Calculated properties

amorphous SiO2 with 4.1 OH per nm², tricarbonyl(trimethylenemethane)ruthenium adsorbed on a full inhibitor layer of 1,3-dimethylimidazol-2-ylidene (bound by IMe + H* → C5H9N2*; 0.7 per nm²), 1.45 nm² cell by optB88-vdW//r²SCAN+rVV10 (remark: not checked against measurements; one patch of a glass that a learned potential made; the slab has a lower form) => adsorption energy for molecular (undissociated) adsorption, negative if favorable -0.90 eV
bare Mo(110), MoCl5 adsorbed on a full inhibitor layer of 1-hexyne (bound by BuCCH → C6H9* + ½ H2; 5.9 per nm²), less one molecule per cell,, 1.54 nm² cell by rev-vdW-DF2//r²SCAN+rVV10 (remark: not checked against measurements; it binds more strongly between the inhibitors; the adsorbed precursor is ionized, so this holds only at about one per cell) => adsorption energy for molecular (undissociated) adsorption, negative if favorable -1.06 eV
amorphous Si3N4 with 4.3 NH2 and 4.3 NH per nm², carrying the product of Mo(PhEt)2 → Mo(PhEt)* + PhEt, H2 adsorbed, simulation cell cross-section 1.16 nm² by optB88-vdW//r²SCAN+rVV10 (remark: not checked against measurements; one patch of a glass that a learned potential made; the precursor's own reaction is doubtful; the slab has a lower form) => adsorption energy for molecular (undissociated) adsorption, negative if favorable -0.15 eV
a-Al2O3 with a surface OH coverage of 7.2 per nm², 1,2,4-triazole adsorbed, simulation cell cross-section 1.11 nm² by HSE06-D3(BJ)//r²SCAN+rVV10 (remark: not checked against measurements; includes a surface proton's move; one patch of a glass that a learned potential made; the slab has a lower form) => adsorption energy for molecular (undissociated) adsorption, negative if favorable -1.58 eV
OH-terminated disordered RuO2 layer on Ru(0001) at 3.8 OH/nm², modelling native ruthenium oxide, bis(dimethylamino)dimethylsilane adsorbed, simulation cell cross-section 1.57 nm² by RPBE//r²SCAN+rVV10 (remark: not checked against measurements; includes a change of the surface's moments; includes a rearrangement of the surface; its electronic state is in doubt; one patch of a glass that a learned potential made) => adsorption energy for molecular (undissociated) adsorption, negative if favorable 0.44 eV
amorphous MoO3 with 4.1 OH per nm² (a model of molybdenum's native oxide), tricarbonyl(cycloheptatriene)molybdenum adsorbed, 1.46 nm² cell by HSE06-D3(BJ)//r²SCAN+rVV10 (remark: not checked against measurements; an electron probably moves on adsorption; one patch of a glass that a learned potential made) => adsorption energy for molecular (undissociated) adsorption, negative if favorable -1.03 eV
bare (0001) face of ruthenium, RuO4 adsorbed on a full inhibitor layer of benzaldehyde (bound by benzaldehyde → C7H5O* + ½ H2; 2.5 per nm²), less one molecule per cell,, simulation cell cross-section 1.57 nm² by optB88-vdW//r²SCAN+rVV10 (remark: not checked against measurements; the adsorbed precursor has a lower state, perhaps behind a barrier) => adsorption energy for molecular (undissociated) adsorption, negative if favorable -3.93 eV
bare W(110), HfCl4 adsorbed on a full inhibitor layer of butyltrihydroxysilane (bound by Si(nBu)(OH)3 → SiC4H11O3* + ½ H2; 5.4 per nm²), 1.48 nm² cell by optB88-vdW//r²SCAN+rVV10 (remark: not checked against measurements) => adsorption energy for molecular (undissociated) adsorption, negative if favorable -0.54 eV
bare (111) face of platinum, tetrakis(dimethylamido)hafnium adsorbed on a full inhibitor layer of ethanol (bound by EtOH → C2H5O* + ½ H2; 4.2 per nm²), simulation cell cross-section 1.67 nm² by optB88-vdW//r²SCAN+rVV10 (remark: not checked against measurements; the reference layer relaxed to a lower form) => adsorption energy for molecular (undissociated) adsorption, negative if favorable -0.65 eV
a-TiO2 with a surface OH coverage of 4.1 per nm², MoO2Br2 adsorbed, simulation cell cross-section 1.46 nm² by HSE06-D3(BJ)//r²SCAN+rVV10 (remark: not checked against measurements; one patch of a glass that a learned potential made) => adsorption energy for molecular (undissociated) adsorption, negative if favorable -1.32 eV
amorphous HfO2 with 6.7 OH per nm², 1,2-ethanedithiol adsorbed, 1.19 nm² cell by rev-vdW-DF2//r²SCAN+rVV10 (remark: not checked against measurements; one patch of a glass that a learned potential made) => adsorption energy for molecular (undissociated) adsorption, negative if favorable -1.08 eV
Si(100) (2×1) reconstructed surface with every dimer atom capped by one H, (benzene)(1,3-cyclohexadiene)ruthenium adsorbed, simulation cell cross-section 1.18 nm² by ωB97M-V//r²SCAN+rVV10 (remark: not checked against measurements) => adsorption energy for molecular (undissociated) adsorption, negative if favorable -0.71 eV